Simulation summary

Task: estimate the r2SCAN meta-GGA result for an ultrathin sheet of WTe2 (+1.6% in-plane uniaxial strain perpendicular to the shortest lattice vector).
Answer: conduction band minimum below the vacuum level 3.58 eV

Q: What does DFT (PBEsol) give for a sheet of ZrTiSnS6 (on the lattice of ZrTiSnSe6)?
A: The conduction band minimum below the vacuum level is 5.68 eV.

Task: estimate the r2SCAN meta-GGA result for an ultrathin sheet of Mo2SSe3 (biaxial in-plane strain ε = +0.75%) (remark: doubtful).
Answer: conduction band minimum below the vacuum level 4.39 eV

Task: estimate the DFT-LDA result for an ultrathin sheet of MoSe2 (-1.2% in-plane uniaxial strain perpendicular to the shortest lattice vector).
Answer: conduction band minimum below the vacuum level 3.76 eV

Q: What does DFT-LDA give for an ultrathin sheet of GeSb2S2Te2 (biaxial in-plane strain ε = -0.8%) (remark: doubtful)?
A: The conduction band minimum below the vacuum level is 5.66 eV.

Q: What does WC give for an ultrathin sheet of BiSbS3 (using the BiSbSe3 cell parameters) (remark: doubtful)?
A: The conduction band minimum below the vacuum level is 5.71 eV.

Q: What does optB88-vdW give for an ultrathin sheet of ZrNBr?
A: The conduction band minimum below the vacuum level is 4.76 eV.

Task: estimate the HSE06 hybrid DFT result for an ultrathin sheet of WMoS4 (biaxial in-plane strain ε = +1.5%).
Answer: conduction band minimum below the vacuum level 4.27 eV

Task: estimate the MS2 result for an ultrathin sheet of GeNBr (using the SnNBr cell parameters).
Answer: conduction band minimum below the vacuum level 6.24 eV

Task: estimate the DFT (PBEsol) result for an ultrathin sheet of GeSSe (using the SnSSe cell parameters) (remark: doubtful).
Answer: conduction band minimum below the vacuum level 6.24 eV

Q: What does DFT-LDA give for an ultrathin sheet of W2S3Se (biaxial in-plane strain ε = +2%) (remark: doubtful)?
A: The conduction band minimum below the vacuum level is 4.29 eV.

Task: estimate the DFT (PBE) result for an ultrathin sheet of BiSbSe2Te (biaxial in-plane strain ε = +2%).
Answer: conduction band minimum below the vacuum level 5.06 eV

Q: What does RPBE give for an ultrathin sheet of SnSe2 (biaxial in-plane strain ε = +2%)?
A: The conduction band minimum below the vacuum level is 4.98 eV.

Q: What does RPBE give for a sheet of ScGe2SbS5 (+1% biaxial strain in its plane) (remark: doubtful)?
A: The conduction band minimum below the vacuum level is 5.47 eV.

Task: estimate the revTPSS result for an ultrathin sheet of Sb4Se3Te3 (remark: doubtful).
Answer: conduction band minimum below the vacuum level 4.41 eV

Task: estimate the rSCAN result for an ultrathin sheet of GaSe.
Answer: conduction band minimum below the vacuum level 3.67 eV